Computed values

compound, space group, system, functional, average volume per atom [Å3/atom]
cubic Ag2KRb, Fm-3m, P = 2 GPa, PET-OMAD-S (machine-learned potential), 30.3